| compound | case | functional | remark | result |
|---|---|---|---|---|
| CaCu5-type YCu5 | single-crystalline, specularity parameter p = 0, average over crystal orientations | r2SCAN + a Boltzmann size-effect model | not checked against measurements; its bulk resistivity comes from a calculation that missed its lab check | square-wire resistivity at 295 K (5 nm wide) 32.3 μΩ cm; square-wire resistivity at 295 K (10 nm wide) 20.8 μΩ cm; square-wire resistivity at 295 K (20 nm wide) 15.0 μΩ cm; square-wire resistivity at 295 K (50 nm wide) 11.7 μΩ cm |
| GaAs (111)B (clean, 2x2 reconstruction) | neutral Si atom on Ga's site, 1.66 nm² supercell | HSE06-D3(BJ)//r2SCAN+rVV10 | r2SCAN+rVV10 missed its lab check; its electronic state is in doubt | segregation energy from the sixth atomic layer to the second atomic layer (negative if favourable) -0.50 eV |
| Sn(C3H2O4)(OH)4²⁻ (aq) | octahedral, singlet, ligand bound by 2 carboxyl O; ligand, in any protonation state: malonate | B3LYP-D4/C-PCM with no outer waters | - | O-H bond length of the most positive H 0.969 Å; zero-point energy 275.4 kJ/mol; coordination number of Sn 6 |
| gaseous iPrCp | name: isopropylcyclopentadienyl radical | r2SCAN-D4//ωB97X-D3(BJ) | this method's mean absolute error is over its lab check's limit | adiabatic electron affinity 1.62 eV |
| OH-terminated amorphous SiO2 (4.1 OH nm⁻²) | In atom (bonded to 3 Cl, and to O of the surface) of intact adsorbed InCl3, θ = 0.69 nm⁻² | r2SCAN on r2SCAN+rVV10 geometries | one small patch, and a learned potential made the glass; the surface is metastable, as it has a lower form | Bader charge of In (ground state) 1.69 e; Bader charge of In (with the core hole, counting its charge) 2.08 e; adsorbate's gain of Bader electrons with the core hole (which overstates the charge transfer) 0.11 |
| clean Mo(110) compared with amorphous Al2O3 with an OH density of 7.2 nm⁻² | initial uptake of diethylzinc with no inhibitor, at 10 Pa precursor | transition-state theory on rev-vdW-DF2//r2SCAN+rVV10 (no better than guessing on published processes) | this method missed its lab check on sticking probabilities; first steps on ideal surfaces, not a film's selectivity; one patch of a glass that a learned potential made; the slab has a lower form; this approach missed its lab check on selectivity; uptake on Mo(110) may be too high | log10 of the uptake rate on Mo(110) over that on Al2O3 (150 °C) 0.5; log10 of the uptake rate on Mo(110) over that on Al2O3 (250 °C) 1.3; log10 of the uptake rate on Mo(110) over that on Al2O3 (350 °C) 1.9 |
| non-crystalline Si3N4 functionalized with NH2 at 4.3 groups/nm² and NH at 4.3 groups/nm² | O atom (bonded to C and Hf; accepting an H bond from N; one of 3 alike) of intact adsorbed Hf(OMe)4, θ = 0.86 nm⁻² | HSE06 ΔSCF on r2SCAN+rVV10 geometries | not checked against measurements; one small patch, and a learned potential made the glass; the surface is metastable, as it has a lower form | core-level O 1s binding-energy shift (relative to O bonded to C and Hf in gaseous Hf(OMe)4) -1.43 eV |
| the gas-phase reaction GaH2I → GaH + HI | - | ωB97M-V//PBE0-D3(BJ) | not checked against measurements | activation enthalpy at 298 K (one step) 202.9 kJ/mol; Gibbs energy of activation at 298 K and 1 bar (one step) 200 kJ/mol; Gibbs energy of activation at 500 K and 1 bar (one step) 198 kJ/mol; Gibbs energy of activation at 700 K and 1 bar (one step) 197 kJ/mol |